Simulation summary

## Si dangling bond with two N and one O back bonds near the Si(001)/Si₄O₅N₂ interface, 1.9 Å into the amorphous Si4O5N2 from interface 1, total charge 0, reaction: Si• + H2S → Si-SH + H
RPBE results
remark: one path at one site in one model; not checked against measurements
energy of the initial state with respect to the neutral dangling bond plus free H₂S: 0.44 eV
energy of the final state with respect to the neutral dangling bond plus free H₂S: 1.18 eV

## a Si dangling bond (backed by one Ge, one O and one Si) near the interface of HfO2/SiO2 on Si0.5Ge0.5(001) strained to Si, 0.7 Å into the Si0.5Ge0.5 from interface 1, the upper (001) face of Si0.5Ge0.5 against SiO2, total charge 0, reaction: among the atoms of Si• + H2S, a step that breaks Ge-Si, Hf-S and S-H and forms Si-H and Si-S
RPBE results
remark: one path at one site in one model; not checked against measurements
energy of the initial state with respect to the neutral dangling bond plus free H₂S: -0.21 eV
energy of the final state with respect to the neutral dangling bond plus free H₂S: -0.27 eV